{"formula": "Hf2Cr3N5", "sg": "I4/mmm", "xc": "PBE", "remark": "not the ground state; doubtful: it includes the strain energy of another functional's geometry", "ΔEf [eV/atom]": -0.9}
{"formula": "HfTi2N3", "sg": "P-3m1", "xc": "MACE-MPA-0 (machine-learned potential)", "ΔEf [eV/atom]": -1.8}